Simulation summary

the gas-phase insertion TaH3Cp2 + SiCl2 → TaH2(SiHCl2)Cp2 by ωB97X-D3(BJ) → Hirshfeld partial charge on Ta in the reaction product 0.24 e, Hirshfeld partial charge on Si in the reaction product 0.17 e